Calculated properties

Within PET-OMat-S+D3(BJ) (machine-learned potential), ordered MoTe<sub>0.75</sub>S<sub>1.25</sub> in Cm, #8 (-0.5% (100) biaxial strain) is found to have an energy relative to the unstrained cell of 0.663 meV/atom and a mean in-plane stress, positive in tension of -1.086 GPa.

CoZnTe<sub>2</sub> in P3m1, #156 (-0.75% (11-20) biaxial strain) was studied in MACE-MPA-0 (machine-learned potential), where its energy relative to the unstrained cell equals 0.608 meV/atom and its mean in-plane stress, positive in tension equals -0.489 GPa.

Within r2SCAN+D3(BJ), bismuthinite (bismuth sulfide) in Pnma, #62 (+1.2% (001) biaxial strain) is found to have an energy relative to the unstrained cell of 1.516 meV/atom and a mean in-plane stress, positive in tension of 0.833 GPa.

Within SevenNet-0 (machine-learned potential), Sc<sub>3</sub>Al<sub>2</sub>InN<sub>6</sub> in C2/m, #12 (-1.5% (001) biaxial strain) is found to have an energy relative to the unstrained cell of 6.466 meV/atom and a mean in-plane stress, positive in tension of -6.511 GPa.

Within PET-OMat-S (machine-learned potential), Mn<sub>2</sub>Cu<sub>2</sub>GeSb in Pmm2, #25 (+1% (100) biaxial strain) is found to have an energy relative to the unstrained cell of 1.167 meV/atom and a mean in-plane stress, positive in tension of 1.150 GPa.

Within GGA-PBEsol, an ultrathin sheet of carbon (C) (in-plane strain: -1%, biaxial) (remark: doubtful: the pseudopotential, basis or grid may have caused an error) is found to have an energy relative to the unstrained cell of 8.505 meV/atom.

Cd<sub>3</sub>Hg<sub>3</sub>S<sub>5</sub>Se in P3m1, #156 (-2% (0001) biaxial strain) was studied in PET-OMAD-S (machine-learned potential), where its energy relative to the unstrained cell equals 5.811 meV/atom and its mean in-plane stress, positive in tension equals -1.827 GPa.

Within GFN1-xTB (tight binding), BN in F-43m (-2.4% biaxial strain in the (001) plane) is found to have an energy relative to the unstrained cell of 18.74 meV/atom and a mean in-plane stress, positive in tension of -22.00 GPa.

Within SevenNet-0+D3(BJ) (machine-learned potential), HfTi<sub>2</sub>VO<sub>8</sub> in Cm, #8 (+1.5% (001) biaxial strain) is found to have an energy relative to the unstrained cell of 4.715 meV/atom and a mean in-plane stress, positive in tension of 3.923 GPa.

Within Tersoff (force field), SiO2 in P6222 (+2.4% biaxial strain in the (0001) plane, other dimensions held) is found to have an energy relative to the unstrained cell of 11.67 meV/atom and a mean in-plane stress, positive in tension of 5.261 GPa.

Within Tersoff (force field), ordered Si<sub>0.375</sub>Ge<sub>0.625</sub> in P-43m, #215 (-0.5% (001) biaxial strain) is found to have an energy relative to the unstrained cell of 0.520 meV/atom and a mean in-plane stress, positive in tension of -0.777 GPa.

Within SevenNet-0 (machine-learned potential), Sc<sub>3</sub>TiN<sub>4</sub> in Pm-3m, #221 (uniaxially strained by +3% along [111], zero transverse strain) is found to have an energy relative to the unstrained cell of 10.53 meV/atom and a uniaxial stress, positive in tension of 10.41 GPa.